Simulation summary

| Formula | Case | Theory | ¹¹B isotropic HFCC [MHz] | ¹¹B anisotropic hyperfine constant b (A∥ = a + 2b) [MHz] | Boron-11 quadrupole coupling constant (QCC) [MHz] | Voronoi atomic spin population ρ [electrons] |
|---|---|---|---|---|---|---|
| c-boron nitride | vacancy–H defect pair (Vac_{B}–H_{i}), charge -1, spin 1/2, about Cs symmetry, nucleus: B with 4 N at 1.52 to 1.58 Å, 1.52 Å from the atom with the most spin | PBEsol on HSE06 geometries | -11.8 | 1.85 | 0.47 | -0.003 |